First-principles data

## TaReSe4 in P-6m2
revTPSS results
density of states within about 0.2 eV of the Fermi energy: 0.762 states/eV per atom

## MoZrS4 in Cmmm, external pressure of 1 GPa
PBEsol results
density of states within about 0.2 eV of the Fermi energy: 0.721 states/eV per atom

## MoRu2Al in Fm-3m
AM05+SOC results
density of states within about 0.2 eV of the Fermi energy: 0.898 states/eV per atom
average electron speed at the Fermi level: 2.513 10⁵ m/s

## MoHfP2 in P-3m1
LDA results
density of states within about 0.2 eV of the Fermi energy: 0.416 states/eV per atom
average electron speed at the Fermi level: 3.857 10⁵ m/s

## WO2Cl in P4/mmm
LDA results
density of states within about 0.2 eV of the Fermi energy: 0.337 states/eV per atom
average electron speed at the Fermi level: 6.428 10⁵ m/s

## Sr2RuSnO6 in C2/m, +4.5% shear strain between [010] and [001]
LDA results
density of states within about 0.2 eV of the Fermi energy: 0.490 states/eV per atom
spin polarization near EF: -96.23 %
largest atomic spin magnetic moment: 1.312 μB

## La2AlAs3 in P-6m2, external pressure of 2 GPa
PBE+D3(BJ) results
density of states within about 0.2 eV of the Fermi energy: 0.512 states/eV per atom

## RuNi in R-3m, (0001) in-plane biaxial strain of +0.8%
PW91 results
density of states within about 0.2 eV of the Fermi energy: 1.447 states/eV per atom
average electron speed at the Fermi level: 3.502 10⁵ m/s
strain energy: 2.768 meV/atom
average in-plane normal stress (+ tensile, − compressive): 4.181 GPa

## MoP in P63/mmc
revTPSS results
density of states within about 0.2 eV of the Fermi energy: 0.412 states/eV per atom
average electron speed at the Fermi level: 6.224 10⁵ m/s

## RuNiBi2 in P-3m1, -0.8% biaxial strain in the (0001) plane
PBE results
density of states within about 0.2 eV of the Fermi energy: 0.693 states/eV per atom
strain energy: 1.330 meV/atom
average in-plane normal stress (+ tensile, − compressive): -1.243 GPa

## TaOTe in Pmn21, external pressure of 2.5 GPa
WC results
density of states within about 0.2 eV of the Fermi energy: 0.591 states/eV per atom

## AlBP2 in C2/m
LDA results
remark: doubtful
density of states within about 0.2 eV of the Fermi energy: 0.051 states/eV per atom